Calculated properties

r²SCAN-D4//ωB97X-D3(BJ) predicts that gaseous Pt(OH)(dmap) (name: (1-dimethylamino-2-propoxo)(hydroxo)platinum) (remark: not checked against measurements; lacks the spin-orbit correction) has an anion vertical detachment energy of 1.82 eV.
CCSD(T)//ωB97X-D3(BJ) predicts that gaseous BCl2(OSiMe3) (name: dichloro(trimethylsiloxy)borane) (remark: not checked against measurements; the ion is at best metastable) has an anion vertical detachment energy of 1.54 eV.
PBE0-D3(BJ)//ωB97X-D3(BJ) predicts that gaseous CoH(cod) (name: (1,5-cyclooctadiene)hydridocobalt) (remark: not checked against measurements) has an anion vertical detachment energy of 0.70 eV.
ωB97M-V//ωB97X-D3(BJ) gives gaseous BCl2(NiPr2) (name: dichloro(diisopropylamino)borane) (remark: not checked against measurements; the ion is at best metastable) an anion vertical detachment energy of 1.33 eV.
r²SCAN-D4//ωB97X-D3(BJ) gives gaseous Fe(C2Me2)(CO)4 (name: (2-butyne)tetracarbonyliron) (remark: not checked against measurements) an anion VDE (anion is a weakly bound complex of fragments) of 3.16 eV.
ωB97M-V//ωB97X-D3(BJ) gives gaseous MnCp(CO)2(PH3) (name: dicarbonyl(cyclopentadienyl)(phosphine)manganese) (remark: not checked against measurements) an anion VDE (anion is a weakly bound complex of fragments) of 1.65 eV.